Simulation summary

SiF2/hydroxylated α-Al2O3(0001), bridging OH density 15.3 nm⁻², adsorbed as the whole molecule, 0.73 per square nanometre by r²SCAN+rVV10 → deformation energy of the surface 0.54 eV, deformation energy of the adsorbate 0.08 eV, interaction energy of the deformed adsorbate and surface -2.14 eV, nonlocal dispersion term of the adsorption energy -0.23 eV, zero-point energy change on adsorption 0.05 eV, highest harmonic wavenumber of the adsorbate 753 cm-1
HCl adsorbed on fluorinated anatase TiO2(001), with 4.7 terminal F per nm², adsorbed as the whole molecule, 0.78 per square nanometre by r²SCAN+rVV10 (remark: the real surface's reconstruction is left out) → deformation energy of the surface 0.65 eV, deformation energy of the adsorbate 0.05 eV, interaction energy of the deformed adsorbate and surface -1.17 eV, nonlocal dispersion term of the adsorption energy -0.20 eV, zero-point energy change on adsorption 0.06 eV, highest harmonic wavenumber of the adsorbate 2263 cm-1